Computed values

Compound & Symmetry & Case & Functional & Isotropic average of the lattice thermal conductivity κl at 300 K from MLP-based BTE calculations [W m⁻¹ K⁻¹] & Lattice contribution to the thermal conductivity at 300 K, maximum over all directions (Boltzmann transport, machine-learnt potential) [W m⁻¹ K⁻¹] & κL along the lowest-κ direction at 300 K (MLIP, BTE) [W m⁻¹ K⁻¹] & Highest-to-lowest directional ratio of lattice thermal conductivity κl at 300 K obtained by solving the BTE with a machine learning potential (MLP) & MLIP-BTE average κ_lat at 300 K with no isotope scattering [W m⁻¹ K⁻¹] & Mode-averaged relative phonon linewidth ⟨Γ/ω⟩ (MLFF + BTE, 300 K) [%] \\
\hline
Ba4ZrSbN3 & P21/c & temperature: 300 & Boltzmann equation in PET-MAD, on a structure that the potential relaxed and DFT didn't & 0.74 & 0.92 & 0.60 & 1.53 & 0.74 & 4.68 \\
Au2Sb2TeSe & P21/c & temperature: 300 & Boltzmann equation in PET-MAD, on a structure that the potential relaxed and DFT didn't & 1.39 & 2.15 & 0.63 & 3.40 & 1.39 & 1.58 \\
Bi2MgO6 (magnesium bismuthate) & P42/mnm & temperature: 300, grain: 50 & Boltzmann equation in PET-MAD, on a structure that the potential relaxed and DFT didn't & 13.19 & 13.68 & 12.21 & 1.12 & 13.23 & 1.27 \\
BeZnAl2As2Te2 & R3m & temperature: 300 & Boltzmann equation in PET-MAD, on a structure that the potential relaxed and DFT didn't & 25.37 & 31.00 & 14.11 & 2.20 & 27.12 & 0.53 \\
KZnInTe3 & P41212 & temperature: 300 & Boltzmann equation in PET-MAD, on a structure that the potential relaxed and DFT didn't & 0.69 & 1.18 & 0.45 & 2.65 & 0.70 & 2.99 \\
Al3SbTe3 & Amm2 & temperature: 300 & Boltzmann equation in PET-MAD, on a structure that the potential relaxed and DFT didn't & 7.94 & 11.45 & 5.31 & 2.15 & 8.34 & 0.60 \\
Cs4NbInP4 & P21212 & temperature: 300 & Boltzmann equation in PET-MAD, on a structure that the potential relaxed and DFT didn't & 0.56 & 1.05 & 0.27 & 3.93 & 0.56 & 3.73 \\
Sc6WO12 & R-3 & temperature: 300 & Boltzmann equation in PET-MAD, on a structure that the potential relaxed and DFT didn't & 2.53 & 2.61 & 2.36 & 1.11 & 2.53 & 3.42 \\